AgYSrSSe2 (No. 63) / DFT (r2SCAN) / hole mass (harmonic mean over directions) 0.526 m_e